Computed values

DFT (r2SCAN) predicts that cubic ZrSi63 (P-43m, cubic) (no spin) has an enthalpy of formation of 0.04 eV per atom. DFT (r2SCAN) predicts that orthorhombic CaPt (Cmcm, orthorhombic) has an enthalpy of formation of -0.94 eV per atom. DFT (r2SCAN) gives hexagonal LaHo3(OH)12 (P-6, hexagonal) an enthalpy of formation of -2.10 eV per atom. DFT (r2SCAN) gives tetragonal ZrTaSi2PS (P4/nmm, tetragonal) an enthalpy of formation of -0.99 eV per atom. DFT (r2SCAN) gives Mg15ZnS16 (I-43m) an enthalpy of formation of -1.60 eV per atom. DFT (r2SCAN) predicts that tetragonal TiV4HgCd2 (P4/nmm, tetragonal) has an enthalpy of formation of 0.01 eV per atom. r2SCAN+rVV10 gives tetragonal KRhSb (P4/nmm, tetragonal) an enthalpy of formation of -0.46 eV per atom. DFT (r2SCAN) predicts that triclinic TiV47Ga15BC16 (P1, triclinic) has an enthalpy of formation of -0.49 eV per atom.